First-principles data

According to r2SCAN+rVV10, FrNaPo (space group P4/nmm, tetragonal) has an electron effective mass of 0.17 m_e. At the r²SCAN level, FrMgInF6 (space group Imma) shows a calculated energy gap of 5.44 eV.